Simulation summary

At the LDA level, the (001) surface of Ta2MoO6 (P42/mnm) (17.0 Å film) shows a calculated energy gap of 0.0 eV.
At the r2SCAN level, silicon replacing arsenic (Si_As) (site 6 of 6) in monoclinic GaAlBAs3 (Pm) (substituted fraction x = 1/24) shows a substitution energy E_sub of 1.0 eV.
At the WC level, monoclinic Ba2AgB2S6 (C2/m) shows a formation energy per atom of -1.0 eV per atom.
At the HISS level, a neutral fluorine interstitial (F_i) in rhombohedral SnZnGe2O6 (R3) (calculated in a cell of 40 atoms) shows a mean density of states in a window of roughly ±0.4 eV centred on E_F of 0.036 states/eV per atom.
According to r2SCAN+D3(BJ), a neutral Ta vacancy (site 1 of 3) in Ta4Nb3VC8 (P2/m) (32-atom cell, from the pure elements) has an E_form of 4.5 eV.
At the r2SCAN level, the (111) surface of IrRh3 (Pm-3m) (8.8 Å film) shows a WF of 5.3 eV.
According to r2SCAN, gadolinium replacing lanthanum (Gd_La) in tetragonal barium lanthanum oxide (BaLaO) (P4/nmm) (substituted fraction x = 1/8) (remark: doubtful: the cell isn't fully relaxed) has a mean density of states in a window of roughly ±0.4 eV centred on E_F of 0.624 states/eV per atom, a DOS spin polarization near E_F of 12.74 %, a net magnetic moment of the simulation cell (spin only) of 8.96 μB and a maximum local spin moment of 6.956 μB.
At the HSE12 level, the (110) face of orthorhombic Ti3ZnAl intermetallic (Cmcm) (film thickness 7.6 Å) shows a WF of 3.6 eV.
At the PET-OMat-S (machine-learned potential) level, monoclinic SnGe3SeSTe2 (Pm) shows a B_0 of 18 GPa.
According to HSE06, mercury replacing aluminum (Hg_Al) (site 4 of 5) in trigonal InAl5As4Sb2 (P3m1) (substituted fraction x = 1/20) (remark: doubtful: it includes the strain energy of another functional's geometry) has a substitution energy E_sub of 1.1 eV.
According to LDA, the (010) face of monoclinic NiCu4Al2 intermetallic (Cm) (film thickness 7.1 Å) (remark: doubtful: it includes the strain energy of another functional's geometry) has a surface energy γ of 2.0 J/m2.
At the HSE06 level, niobium replacing molybdenum (Nb_Mo) in hexagonal WMoSSe3 (P-6m2) (substituted fraction x = 1/6) (remark: doubtful) shows a net magnetic moment of the simulation cell (spin only) of 0.500 μB and a maximum local spin moment of 0.164 μB.
At the HSE06+D3 level, orthorhombic LaHI2 (Cmcm) shows a lattice parameter a of 4.211 Å, a lattice constant c of 15.89 Å, a volumetric mass density of 5.358 g/cm³, a mean NN distance of 2.843 Å and an average distance between La and its 3 nearest neighbours of 2.431 Å.
According to PBEsol, ruthenium replacing tungsten (Ru_W) in tetragonal barium tungsten oxide (substituted fraction x = 1/4) has a net magnetic moment of the simulation cell (spin only) of 2 μB and a maximum local spin moment of 0.863 μB.
According to optB88-vdW, a neutral platinum-site vacancy (V_Pt) (9-fold site) in triclinic Pt2GeSi2 (P-1) (calculated in a cell of 30 atoms) has a mean density of states in a window of roughly ±0.4 eV centred on E_F of 0.347 states/eV per atom.
At the HSE06 level, selenium replacing sulfur (Se_S) in tetragonal MgAg2GeS4 (I-4) (substituted fraction x = 1/16) shows a substitution energy E_sub of 0.2 eV.
At the PBEsol level, nitrogen replacing oxygen (N_O) (site 1 of 3) in orthorhombic strontium iron oxide (Sr4Fe4O11) (Cmmm) (substituted fraction x = 1/22) (remark: not the ground state; doubtful: the cell isn't fully relaxed) shows a mean density of states in a window of roughly ±0.4 eV centred on E_F of 0.360 states/eV per atom, a DOS spin polarization near E_F of -34.08 %, a net magnetic moment of the simulation cell (spin only) of 24.26 μB and a maximum local spin moment of 2.932 μB.
According to PBEsol, mercury replacing indium (Hg_In) in wolframite indium orthoniobate (substituted fraction x = 1/4) has a substitution energy E_sub of 4.8 eV.
According to B3PW91, a neutral zinc-site vacancy (V_Zn) in monoclinic thallium zinc chloride (TlZnCl3) (C2/m) (calculated in a cell of 30 atoms) has a calculated largest eigenvalue gap in the neighborhood of the Fermi level of 3.503 eV, a calculated energy separation between the highest filled and lowest empty states of 1.351 eV, a net magnetic moment of the simulation cell (spin only) of 2 μB and a maximum local spin moment of 0.319 μB.
At the vdW-DF3-opt1 level, the (010) face of orthorhombic vanadium carbide (V3C2) (Cmcm) (film thickness 18.6 Å) (remark: doubtful: it includes the strain energy of another functional's geometry) shows a surface energy γ of 4.1 J/m2.
According to OFR2, rhombohedral palladium gold antimonide (Pd3AuSb8) (R-3) has a mean density of states in a window of roughly ±0.4 eV centred on E_F of 0.355 states/eV per atom.
At the r2SCAN+SOC level, zinc replacing magnesium (Zn_Mg) in tetragonal Mg2TaPt3 intermetallic (P4/mmm) (substituted fraction x = 1/8) shows a substitution energy E_sub of 0.4 eV.
At the HSE03 level, the (101) face of tetragonal lanthanum cobalt antimonide (LaCoSb2) (P4/nmm) (film thickness 8.0 Å) shows a mean density of states in a window of roughly ±0.2 eV centred on E_F of 0.217 states/eV per atom, a DOS spin polarization near E_F of 14.31 % and a maximum local spin moment of 1.845 μB.
At the SG4 level, the (010) face of monoclinic mercury zinc selenide (HgZnSe2) (Cm) (film thickness 4.1 Å) shows an E_vac − E_VBM of 5.4 eV.
According to LDA, a neutral O interstitial in Ca2Ag (I4/mcm) (24-atom cell, Ag-rich) (remark: doubtful: it includes the strain energy of another functional's geometry) has an E_form of -5.5 eV.
At the rVV10 level, a nanosheet of monoclinic WMoS2Te2 (P2/m) (1 layer thick) (remark: doubtful) shows an E_vac − E_VBM of 4.5 eV.
According to LDA, monoclinic BiSbIn6S12 (Pm) (remark: doubtful: it includes the strain energy of another functional's geometry) has a formation energy per atom of -0.6 eV per atom.
At the PBEsol+D3(BJ) level, tellurium replacing selenium (Te_Se) in orthorhombic MgCd3S2Se2 (Amm2) (substituted fraction x = 1/8) shows a calculated largest eigenvalue gap in the neighborhood of the Fermi level of 0.895 eV and a calculated energy separation between the highest filled and lowest empty states of 0.895 eV.
According to HSE06+D3(BJ), a neutral tin-site vacancy (V_Sn) (next to 3 S and 3 Se) in trigonal TiSn3S6Se2 (P-3m1) (calculated in a cell of 36 atoms) has a calculated largest eigenvalue gap in the neighborhood of the Fermi level of 1.269 eV and a calculated energy separation between the highest filled and lowest empty states of 1.269 eV.
At the PBEsol level, the (10-10) face of trigonal Mo2Zn intermetallic (P-3m1) (film thickness 15.3 Å) shows a WF of 4.0 eV.
According to PBEsol, Ti2SiGe3 (Pm) has a B_0 of 125 GPa.
According to PBEsol, potassium replacing strontium (K_Sr) (8-fold site) in beta-distrontium silicate (P21/c) (substituted fraction x = 1/8) has a net magnetic moment of the simulation cell (spin only) of 0.999 μB and a maximum local spin moment of 0.198 μB.